First-principles data

Compound & Space group & System & Theory & Remark & Result \\
\hline
Nb & - & (001) film, t ≈ 10 Å, outermost Nb atoms replaced with Ag & GGA-PBE & - & theoretical energy band gap 0.00 eV \\
W$_{2}$B & I4/mcm & neutral hydrogen interstitial (H$_\text{i}$), 24-atom supercell, W-rich conditions & MACE-MPA-0 (machine-learned potential) & - & E$_{form}$ 0.52 eV \\
Nb4S3Se2Te3 & Pm & - & rev-vdW-DF2 & - & density of states N(E) averaged over approximately E$_{F}$ ± 0.4 eV 0.723 states/eV per atom \\
tetradymite-type Sb$_{2}$SeTe$_{2}$ & R$\bar{3}$m & sheet, 2-layer slab & MACE-MPA-0+D3(BJ) (machine-learned potential) & - & cleaving energy 0.44 J/m2 \\
Li2CuVS4 & P-42m & - & PET-OMAD-S (machine-learned potential) & - & volume 23.0 Å³ per atom \\
covellite CuS & P63/mmc & As substituting for S (4-fold site), 5.56% As & r²SCAN & - & lattice constant a 3.776 Å; unit-cell parameter c 16.39 Å; avg. dopant–NN distance (4 neighbors) 2.338 Å; atomic volume change ΔΩ/Ω$_{0}$ 0.643 % \\
PbGe & F$\bar{4}$3m & neutral vacancy on the lead sublattice (VPb), 32-atom supercell, Pb-rich conditions & GGA-PBE & doubtful & E$_{form}$ 1.80 eV \\
LaTaO4 & Cmc21 & (010) surface, 7.5 Å film & GGA-PBE & - & ionization potential (IP) 6.33 eV \\
HfWN$_{2}$(11$\bar{2}$0) surface & P$\bar{6}$m2 & thickness t = 8.8 Å & GGA-PBEsol & - & density of states N(E) averaged over approximately E$_{F}$ ± 0.2 eV 0.458 states/eV per atom \\
ordered Sn$_{0.5}$Si$_{0.5}$C(11$\bar{2}$0) surface & P6$_{3}$mc & thickness t = 8.4 Å & HSE & - & ionization potential (IP) 5.16 eV \\
beta-AlGaO3 & C2/m & - & TPSS & - & average electron effective mass 0.30 m₀ \\
4H-SnS$_{2}$ & - & sheet, 2-layer slab & PBE+D3(BJ) & - & average nearest-neighbor distance 2.583 Å; thickness excluding van der Waals radii 8.826 Å; average spacing between neighboring layers 5.860 Å \\